TaRu2Al in P4/mmm, (1 1 0) face, 4.4 Å film / PBEsol / mean distance to the nearest neighbour: 2.557 Å / distance between the film's outermost nuclei: 2.324 Å / shortest distance between two atoms: 2.543 Å
manganese disilicide in I4/mcm, (1 0 1) face, 7.2 Å film / PBE (remark: doubtful) / mean distance to the nearest neighbour: 2.323 Å / distance between the film's outermost nuclei: 5.810 Å / shortest distance between two atoms: 2.220 Å